* Y3Ag3Pb2Si in P-62m, no. 189: DFT (LDA) (remark: doubtful: it includes the strain energy of another functional's geometry) formation energy referenced to the P-62m phases of YAgPb and YAgSi 33.6 meV per atom